Q: What does CHGNet 0.3.0 (machine-learned potential) give for Ga2AlN3 (space group P3m1) (+3% uniaxial strain along [11-20])?
A: The V/N is 11.4 Å^3/atom.

Q: What does LDA give for ordered Zr$_{0.25}$Hf$_{0.75}$Si (space group Pm) (remark: doubtful: it includes the strain energy of another functional's geometry)?
A: The formation energy per atom is -0.92 eV atom⁻¹.

Task: estimate the rSCAN result for Ca3Ag3SbPAs (space group P-6) (+1% biaxial strain in the (0001) plane).
Answer: V/N 22.3 Å^3/atom

Q: What does rev-vdW-DF2 give for InB$_2$P$_3$ (space group Cmcm) (remark: doubtful)?
A: The density of states within about 0.4 eV of the Fermi energy is 0.267 states/eV per atom.

Q: What does r2SCAN give for CsAu3Se2 (space group P-3m1) (remark: without LO-TO splitting)?
A: The highest Γ-point phonon frequency is 239 cm⁻¹.

Task: estimate the PBE result for Ag3Sb (space group Pmm2) (+1.5% shear strain between [001] and [010]).
Answer: density of states within about 0.2 eV of the Fermi energy 0.292 states/eV per atom, average band velocity magnitude at E$_F$ 9.400 10⁵ m/s, strain energy 0.323 meV per atom and stress in shear 0.348 GPa

Q: What does SevenNet-0 (machine-learned potential) give for VTi$_2$Hf$_2$N$_5$ (space group R3m)?
A: The compression modulus is 257 GPa.

Task: estimate the MACE-MPA-0 (machine-learned potential) result for Pt$_3$NiSi$_4$ (space group I4mm) (remark: without LO-TO splitting).
Answer: highest Γ-point phonon frequency 372 cm⁻¹

Task: estimate the PET-OMat-S (machine-learned potential) result for FeTiBa$_2$O$_6$ (space group P4/mmm).
Answer: V/N 13.2 Å^3/atom

Q: What does r2SCAN give for In$_2$AuPtGe$_2$ (space group R-3m) (remark: doubtful: it includes the strain energy of another functional's geometry)?
A: The formation energy per atom is -0.22 eV atom⁻¹.

Task: estimate the rev-vdW-DF2 result for Ag$_2$Se (space group Cmce).
Answer: density of states within about 0.2 eV of the Fermi energy 0.072 states/eV per atom

Q: What does PBE give for SnPb$_3$ (space group R3m)?
A: The C$_{13}$ is 17.24 GPa, the C$_{33}$ is 48.56 GPa, the C$_{44}$ is 10.15 GPa, the Voigt-Reuss-Hill Poisson ratio ν$_{VRH}$ is 0.319, the v$_L$ (polycrystal) is 2.424 km s⁻¹ and the transverse sound velocity v$_t$ of the polycrystalline aggregate is 1.249 km s⁻¹.